DFT results

Within PBE, a nanosheet of Bi1 Sb2 Sc1 Se2 Te4 is found to have an E_mix (reference: BiSbSeTe₂ and ScSbSeTe₂ sheets of the same type) of 5.279 meV atom⁻¹.